At the CHGNet 0.3.0 (machine-learned potential) level, TiBiLa2O6 (space group R3) shows a mean atomic volume of 16 A^3/atom.